Simulation summary

An O atom (neighbours Ga at 1.88 Å (which has 4 O), In at 2.12 Å (5 O), In at 2.20 Å (5 O), In at 2.51 Å (5 O); 2.2 Å from the defect) at an O vacancy holding one H (charge +1; as H on metal; the missing O was bonded to 2 In and 1 Ga; nearest metals Ga at 1.8 Å, In at 2.3 Å, In at 2.4 Å, Ga at 3.3 Å and Zn at 3.4 Å) in low-density amorphous InGaZnO4 (4.75 g/cm³) was studied in r²SCAN ΔSCF (remark: not checked against measurements; a learned potential made the glass; without the cell's charged background, about 0.2 eV higher per unit of positive charge), where its core-electron binding energy shift ΔCEBE of O 1s from the O mean in the defect-free film equals 0.64 eV.